Task: estimate the HSE06 result for RaCuO2 (space group Cmcm).
Answer: theoretical band gap 2.8 eV